Calculated properties

compound, method, remark, work of separation [J/m²]
P6/mmm TiB2(0001) on Fd-3m MgSc2S4(100), r2SCAN+rVV10, this method failed a lab check: work of separation, 2.34